First-principles data

With r2SCAN+rVV10, we obtain for the band of the bend of OH bonded to two Zr (the higher in wavenumber of 2 such; 3 modes per cell) on OH-covered monoclinic ZrO$_{2}$($\bar{1}$11) (2.3 terminal OH nm⁻², 2.3 bridging OH nm⁻², 2.3 H$_{2}$O nm⁻²) (A$_{cell}$ = 1.3 nm²) (remark: not checked against measurements) an integrated IR absorption intensity per cell, polarised along the surface normal of 12 km/mol.